When tetragonal ordered La₂Ni₃AuSi₀.₅Ge₃.₅ (I4̄2m) (+1% biaxial strain in the (001) plane) is calculated with r2SCAN, the lattice parameter a is 6.056 Å, the unit-cell edge length c is 19.61 Å, the mass density is 8.490 g cm⁻³, the average distance from each atom to its closest neighbor is 2.587 Å, the shortest Au nearest-neighbour distance is 2.563 Å and the maximum first-shell bond length around gold is 2.564 Å.

We ran PET-OMat-S (machine-learned potential) on orthorhombic TiAu₆Al₆ (Immm) and found that its volume is 17.8 Å^3/atom.

We ran SCAN+rVV10 on tetragonal Pt₃AuZn₄ (P4/mmm) and found that its density of electronic states g(E) within roughly 0.2 eV on either side of the Fermi level is 0.232 states/eV per atom.

When WRh2Al (P4/mmm) (-2% biaxial strain in the (100) plane) is calculated with PBEsol, the density of electronic states g(E) within roughly 0.2 eV on either side of the Fermi level is 0.295 states/eV per atom, the ⟨v_F⟩ is 6.230 10⁵ m/s, the strain energy E_s is 19.05 meV atom⁻¹ and the average in-plane stress (tensile positive) is -11.33 GPa.